When ordered HgSn0.5Si0.5As2 in Fmm2, No. 42 is calculated with GGA-PBEsol, the mean atomic volume is 26.1 Å³/atom. We ran HSE03 on fluorite-type CoSi2 and found that its density of states within about 0.4 eV of the Fermi energy is 0.294 states/eV per atom.